formula; symmetry; case; method; remark; result; observed
Mg3FeS8; R-3; -; DFT (PBEsol); -; "unit-cell edge length a 8.284 angstrom; lattice parameter c 10.22 angstrom"; -
indium antimonide-IV; Cmcm; -; DFT (PBEsol); -; "unit-cell edge length a 6.022 angstrom; b-axis length 6.236 angstrom; lattice parameter c 17.28 angstrom"; -
ordered ZnS0.5Se0.5; R3m; -; r2SCAN meta-GGA; -; "unit-cell edge length a 3.907 angstrom; lattice parameter c 38.30 angstrom"; -
Ni9Pt2Mn; P2/m; Ag-for-Pt substitution (AgPt), on 1 of 4 sublattice sites; DFT (PBEsol); -; "unit-cell edge length a 5.064 angstrom; b-axis length 3.570 angstrom; lattice parameter c 8.008 angstrom; average bond length at the dopant site (12 nearest neighbors) 2.568 angstrom; change in average atomic volume 0.452 %"; -
ordered SrSe0.5S0.5; P4/mmm; -; DFT (PBE); -; "unit-cell edge length a 4.375 angstrom; lattice parameter c 6.188 angstrom"; -
Mg2Zn3O5; R3m; N substituting for O (site 4 of 5), 20% N; DFT (PBE); -; "unit-cell edge length a 3.244 angstrom; lattice parameter c 40.30 angstrom; average bond length at the dopant site (4 nearest neighbors) 1.990 angstrom; change in average atomic volume -0.585 %"; -
TaNbP2; Imm2; Ge substituting for P (site 3 of 6), 16.7% Ge; DFT (PBE); -; "unit-cell edge length a 3.379 angstrom; b-axis length 3.340 angstrom; lattice parameter c 34.63 angstrom; average bond length at the dopant site (6 nearest neighbors) 2.624 angstrom; change in average atomic volume 2.086 %"; -
AlGa5As6; R3; C-for-As substitution (CAs) (site 4 of 4), on 1 of 12 sublattice sites; DFT (PBEsol); -; "unit-cell edge length a 6.772 angstrom; lattice parameter c 19.53 angstrom; average bond length at the dopant site (4 nearest neighbors) 2.012 angstrom; change in average atomic volume -5.236 %"; -
B2S2Te; I41md; -; DFT (PBE); -; "unit-cell edge length a 6.252 angstrom; lattice parameter c 8.734 angstrom"; -
rock-salt nickel oxide; -; -; DFT (PBE); doubtful; unit-cell edge length a 4.162 angstrom; a = 4.177 Å (fcc)
GST124; -; free-standing 2D crystal; DFT (PBE); -; "unit-cell edge length a 4.267 angstrom; out-of-plane distance between the outermost atoms 11.15 angstrom"; -
InCu2ScO4; C2/m; -; DFT (PBEsol); -; "unit-cell edge length a 11.59 angstrom; b-axis length 3.256 angstrom; lattice parameter c 5.670 angstrom; crystallographic density Dx 5.521 g cm⁻³; average nearest-neighbor distance 1.901 angstrom; lattice angle β of the conventional cell 99.56 degrees"; -
SiGe; Cm; -; DFT (PBEsol); -; "unit-cell edge length a 6.809 angstrom; b-axis length 3.933 angstrom; lattice parameter c 16.18 angstrom"; -
α-tin monoxide; P4/nmm; -; rev-vdW-DF2; -; "unit-cell edge length a 3.846 angstrom; lattice parameter c 4.845 angstrom; crystallographic density Dx 6.243 g cm⁻³; average nearest-neighbor distance 2.246 angstrom; average interlayer spacing 4.845 angstrom"; a = 3.81, c = 4.82 Å (B10 type), density 6.446 g/cm³ (tetragonal, 273 K)
WTaSi2C4; P3m1; -; DFT (PBE); -; "unit-cell edge length a 3.177 angstrom; lattice parameter c 11.05 angstrom"; -
ordered PbSi1.5Ge2.5; I-4m2; -; DFT (PBEsol); -; "unit-cell edge length a 4.101 angstrom; lattice parameter c 29.60 angstrom; crystallographic density Dx 5.750 g cm⁻³; average nearest-neighbor distance 2.485 angstrom; average distance d_avg from Pb to the 4 nearest atoms 2.672 angstrom"; -
magnesium oxide; I4/mmm; ε_biaxial = +0.8%, strain plane (001); DFT (PBE); -; "unit-cell edge length a 3.032 angstrom; lattice parameter c 4.231 angstrom"; -
NbTa2C3; P-3m1; Ti-for-Nb substitution (TiNb), on 1 of 4 sublattice sites; r2SCAN meta-GGA; -; "unit-cell edge length a 3.153 angstrom; lattice parameter c 7.718 angstrom; average bond length at the dopant site (6 nearest neighbors) 2.217 angstrom; change in average atomic volume -0.756 %"; -
TaNbS8; P422; Se substituting for S, 6.25% Se; r2SCAN meta-GGA; -; "unit-cell edge length a 5.557 angstrom; lattice parameter c 6.171 angstrom; mean separation between the doped site and its nearest neighbour (NN) 2.305 angstrom; change in average atomic volume 1.076 %"; -
cubic gallium nitride; -; Ge-for-Ga substitution (GeGa), on 1 of 16 sublattice sites; DFT (PBEsol); -; "unit-cell edge length a 4.514 angstrom; average bond length at the dopant site (4 nearest neighbors) 1.901 angstrom; change in average atomic volume 1.021 %"; -
Na4MgAu; I422; -; DFT (PBEsol); -; "unit-cell edge length a 7.846 angstrom; lattice parameter c 5.402 angstrom"; -
alpha-quartz silica; -; -; DFT (PBEsol); -; "unit-cell edge length a 4.959 angstrom; lattice parameter c 5.454 angstrom"; a = 4.913, c = 5.405 Å (low quartz (α quartz))
AlSc2N3; Immm; Si-for-N substitution (SiN) (site 2 of 2), -1.5% (001) biaxial strain ({110} of the parent cubic lattice), 16.7% Si-doped; DFT (PBEsol); -; "unit-cell edge length a 3.015 angstrom; b-axis length 4.353 angstrom; lattice parameter c 10.34 angstrom; average bond length at the dopant site (6 nearest neighbors) 2.493 angstrom; change in average atomic volume 12.13 %"; -
H4NF; P63mc; O substituting for N, 12.5% O; r2SCAN meta-GGA; -; "unit-cell edge length a 4.435 angstrom; average bond length at the dopant site (4 nearest neighbors) 1.169 angstrom; change in average atomic volume 1.221 %"; -
sodium bifluoride; R-3m; Ca-for-Na substitution (CaNa), on 1 of 8 sublattice sites; DFT (PBEsol); -; "unit-cell edge length a 3.590 angstrom; lattice parameter c 13.69 angstrom; average bond length at the dopant site (6 nearest neighbors) 2.269 angstrom; change in average atomic volume 5.314 %"; -
ScIn2AlGa2N6; Cm; Se substituting for N (next to 3 In and 1 Sc), 1 in 18; r2SCAN meta-GGA; -; "unit-cell edge length a 12.47 angstrom; b-axis length 3.356 angstrom; lattice parameter c 8.032 angstrom; average bond length at the dopant site (4 nearest neighbors) 2.542 angstrom; change in average atomic volume 4.015 %"; -
YSc3AlN5; R3m; O substituting for N (site 1 of 5), 1 in 15; DFT (PBE); -; "unit-cell edge length a 3.191 angstrom; lattice parameter c 39.00 angstrom; average bond length at the dopant site (6 nearest neighbors) 2.339 angstrom; change in average atomic volume -0.468 %"; -
kieserite-type MgH2SeO5; C2/c; Zn-for-Mg substitution (ZnMg), on 1 of 4 sublattice sites; DFT (PBEsol); -; "unit-cell edge length a 6.877 angstrom; b-axis length 8.201 angstrom; lattice parameter c 7.635 angstrom; average bond length at the dopant site (6 nearest neighbors) 2.103 angstrom; change in average atomic volume -0.160 %"; -
MoWS2Se2; P3m1; As-for-S substitution (AsS) (site 1 of 4), on 1 of 12 sublattice sites; r2SCAN+D3(BJ); -; "unit-cell edge length a 3.242 angstrom; lattice parameter c 25.29 angstrom; average bond length at the dopant site (3 nearest neighbors) 2.520 angstrom; change in average atomic volume -0.024 %"; -
Si4GeC3; P-43m; P-for-Ge substitution (PGe), on 1 of 4 sublattice sites; DFT (PBE); -; "unit-cell edge length a 4.661 angstrom; average bond length at the dopant site (4 nearest neighbors) 2.195 angstrom; change in average atomic volume -1.584 %"; -
perovskite barium zirconium sulfide; -; Cl-for-S substitution (ClS) (4-fold site), 4.17% Cl doping; DFT (PBEsol); -; "unit-cell edge length a 7.061 angstrom; b-axis length 9.954 angstrom; lattice parameter c 6.929 angstrom; average bond length at the dopant site (2 nearest neighbors) 2.671 angstrom; change in average atomic volume 0.039 %"; -
InAgI4; P2/m; -; PBE+D3(BJ); -; "unit-cell edge length a 6.708 angstrom; b-axis length 4.237 angstrom; lattice parameter c 7.314 angstrom"; -